Calculated properties

| crystal | case | functional | remark | base-10 logarithm of the rate constant for desorption of the intact molecule in s⁻¹ at 150 °C |
|---|---|---|---|---|
| amorphous SiO2 with 4.1 OH per nm² | bis(tert-butylimido)bis(dimethylamido)molybdenum adsorbed on a full inhibitor layer of bis(dimethylamino)dimethylsilane (bound by SiMe2(NMe2)2 + H* → SiC4H12N* + C2H7N; 2.1 per nm²), 1.45 nm² cell | transition-state theory on r2SCAN+rVV10 | not checked against measurements; one patch of a glass that a learned potential made; the slab has a lower form; with estimated vibrations | 11.6 |
| bare (0001) face of ruthenium | tetrakis(dimethylamido)hafnium adsorbed on a full inhibitor layer of butanal (bound by butanal → C4H7O* + ½ H2; 3.8 per nm²), less one molecule per cell,, A = 1.57 nm² per cell | transition-state theory on optB88-vdW//r2SCAN+rVV10 | not checked against measurements; with estimated vibrations | 12.0 |